DFT results

RhIrBi$_6$ (P$\bar{1}$, no. 2) by r2SCAN+rVV10 => lightness (L*) 82, colour parameter a* 0.00, colour coordinate b* 2, CIELAB chroma C* 2
Sr$_2$Pt$_4$AgGe$_3$ (P$\bar{4}$m2, no. 115) by r2SCAN => lightness (L*) 77, colour parameter a* 2, colour coordinate b* 9, CIELAB chroma C* 9
Ta$_6$CN$_2$ (P$\bar{3}$1m, no. 162) by r2SCAN => lightness (L*) 77, colour parameter a* -1, colour coordinate b* 2, CIELAB chroma C* 3
Y6InP2Se3 (C2/m) by r2SCAN => lightness (L*) 59, colour parameter a* 6, colour coordinate b* -1, CIELAB chroma C* 6
CaSc$_2$Ni$_2$ (P4/mbm, no. 127) by r2SCAN => lightness (L*) 76, colour parameter a* 0.00, colour coordinate b* 3, CIELAB chroma C* 3
Ca2MgCu (Cmcm) by r2SCAN => lightness (L*) 85, colour parameter a* -2, colour coordinate b* 5, CIELAB chroma C* 5
VCrRuAl (F-43m) by r2SCAN => lightness (L*) 76, colour parameter a* 1, colour coordinate b* -1, CIELAB chroma C* 2
Cu$_7$Si (Fm$\bar{3}$m, no. 225) by r2SCAN => lightness (L*) 84, colour parameter a* 2, colour coordinate b* 3, CIELAB chroma C* 3
Ba$_2$La$_4$Sb$_3$N$_2$ (I4/mmm, no. 139) by r2SCAN+rVV10 => lightness (L*) 63, colour parameter a* 0.00, colour coordinate b* -7, CIELAB chroma C* 7
SrIrPdGaSn (P4/nmm, no. 129) by r2SCAN => lightness (L*) 80, colour parameter a* -1, colour coordinate b* 9, CIELAB chroma C* 9
La$_2$Au$_3$ZnIn$_4$ (P$\bar{4}$m2, no. 115) by r2SCAN => lightness (L*) 77, colour parameter a* 4, colour coordinate b* 4, CIELAB chroma C* 6
Sr2RhGa (R3m) by r2SCAN+rVV10 => lightness (L*) 77, colour parameter a* -1, colour coordinate b* 1, CIELAB chroma C* 2
YRuSb$_2$ (P4/nmm, no. 129) by r2SCAN => lightness (L*) 78, colour parameter a* 1, colour coordinate b* 5, CIELAB chroma C* 5
MgRhCuAu (F$\bar{4}$3m, no. 216) by r2SCAN => lightness (L*) 79, colour parameter a* 3, colour coordinate b* 4, CIELAB chroma C* 5
ScPd$_5$B (P4/mmm, no. 123) by r2SCAN => lightness (L*) 76, colour parameter a* -2, colour coordinate b* -7, CIELAB chroma C* 7
SrRu$_2$GeN (Cmcm, no. 63) by r2SCAN => lightness (L*) 77, colour parameter a* 0.00, colour coordinate b* 0.00, CIELAB chroma C* 0.00
Zr$_2$Nb (P4/nmm, no. 129) by r2SCAN => lightness (L*) 78, colour parameter a* 6, colour coordinate b* 1, CIELAB chroma C* 6
YMg$_{11}$Al (C2/m, no. 12) by r2SCAN => lightness (L*) 91, colour parameter a* 0.00, colour coordinate b* -1, CIELAB chroma C* 1
Fe$_4$Pt$_5$Ag (P4/mmm, no. 123) by r2SCAN => lightness (L*) 82, colour parameter a* -2, colour coordinate b* 1, CIELAB chroma C* 2
TiNbP (Pnma, no. 62) by r2SCAN => lightness (L*) 78, colour parameter a* 0.00, colour coordinate b* 2, CIELAB chroma C* 2
Ca6Al2NF (Fm-3m) by r2SCAN => lightness (L*) 64, colour parameter a* -2, colour coordinate b* -14, CIELAB chroma C* 14
YCo$_2$Sb$_2$ (I4/mmm, no. 139) by r2SCAN => lightness (L*) 73, colour parameter a* -2, colour coordinate b* 3, CIELAB chroma C* 3
Mg$_2$Ag$_3$Ga (P2/m, no. 10) by r2SCAN => lightness (L*) 87, colour parameter a* 1, colour coordinate b* -2, CIELAB chroma C* 3
Ba$_2$Cu$_6$GaAl (R$\bar{3}$m, no. 166) by r2SCAN => lightness (L*) 82, colour parameter a* 0.00, colour coordinate b* 14, CIELAB chroma C* 14